{"compound": "CoCu2GaSb2", "space_group": "I212121, #24", "method": "r2SCAN+rVV10", "ρ [g/cm³]": 8.12, "formation energy ΔEcp relative to the most competing phases [meV per atom]": 165, "crystal binding energy relative to isolated atoms [eV/atom]": 3.62, "electronic density of states at the Fermi level N(EF) [per eV per atom]": 0.48}
{"compound": "H4K2Mg", "space_group": "Pnma, #62", "method": "HSEsol", "theoretical band gap [eV]": 4.90}
{"compound": "NbO2", "space_group": "P21/c", "method": "r2SCAN", "ρ [g/cm³]": 5.89, "formation energy ΔEcp relative to the most competing phases [meV per atom]": 10, "crystal binding energy relative to isolated atoms [eV/atom]": 6.82, "experiment": "NbO2 (I41/a): density 5.9 g/cm³ (single crystal, 293 K); NbO2 (tetragonal, I41/a): cohesive energy 6.9272 eV per atom (0 K)"}
{"compound": "Bi2KLaO2Ti2", "space_group": "P4/nmm, #129", "method": "r2SCAN+rVV10", "ρ [g/cm³]": 6.85, "formation energy ΔEcp relative to the most competing phases [meV per atom]": 64, "crystal binding energy relative to isolated atoms [eV/atom]": 5.04, "electronic density of states at the Fermi level N(EF) [per eV per atom]": 0.09}